Simulation summary

Crystal, Case, Functional, Remark, Result
SO2 adsorbed on bare Ru(0001), "coverage 0.99 per nm², intact", vdW-DF2, the same calculation in r2SCAN+rVV10 missed its lab check, E_ads (negative for stable adsorption) -1.66 eV
Al-terminated L12 Al3Sc(100) with one adsorbed O atom per cell, 134 Å² surface cell, r2SCAN, not checked against measurements, fraction of reflected electrons with conserved in-plane wavevector 0.74; fraction of electrons reflected into a different band 0.19